At the PBE level, CuZn containing 2.4% beryllium in place of zinc shows an anti-phase boundary (APB) energy on the primary slip plane of 126 mJ/m², an antiphase boundary energy γ_APB in the cross-slip plane of 61 mJ/m² and a lattice parameter change on solute addition of -0.342 %.
At the PBE level, Al3Li containing 3% ruthenium in place of aluminum shows an anti-phase boundary (APB) energy on the primary slip plane of 96 mJ/m², an antiphase boundary energy γ_APB in the cross-slip plane of 24 mJ/m² and a lattice parameter change on solute addition of -0.720 %.